Computed values

InHgPt (P3m1), Ge substitutional on In (site 3 of 3), 1-in-12 replacement
functional: r²SCAN
N(E) within ~0.4 eV of EF: 0.346 states/eV per atom